Within DD-r2SCAN, the Y_Hf–Sc_Hf pair in monoclinic HfO2 (most stable configuration of each charge state) (remark: not checked against measurements) is found to have an algebraically smallest eigenvalue of Pij, the elastic dipole tensor, in the 0 charge state (positive if the crystal expands) of 6.1 eV, a second-largest principal component of the elastic dipole tensor for charge state 0 (positive if the defect expands the lattice) of 10.9 eV and a maximum eigenvalue of the elastic dipole tensor Pij for q = 0 (positive = expansive) of 17.0 eV. Within r2SCAN meta-GGA, the Y_Al–B_Al pair in AlN (most stable configuration of each charge state) (remark: not checked against measurements) is found to have a lowest eigenvalue of the elastic dipole tensor in charge state -1, with the Fermi level at the VBM (positive for lattice expansion) of -3.1 eV, a P2 (principal elastic dipole components ordered P1 ≤ P2 ≤ P3, positive = expansive), q = -1, EF = E_VBM of 10.8 eV and a most positive principal value of the elastic dipole tensor for charge state -1, Fermi level pinned at the VBM (positive for an expansive defect) of 29.6 eV. The Si_Al–La_Al pair in α-Al2O3 (most stable configuration of each charge state) was studied in r2SCAN meta-GGA (remark: not checked against measurements), where its lowest eigenvalue of the elastic dipole tensor in charge state +1, with the Fermi level at the VBM (positive for lattice expansion) equals 20.0 eV, its P2 (principal elastic dipole components ordered P1 ≤ P2 ≤ P3, positive = expansive), q = +1, EF = E_VBM equals 26.6 eV and its most positive principal value of the elastic dipole tensor for charge state +1, Fermi level pinned at the VBM (positive for an expansive defect) equals 26.6 eV.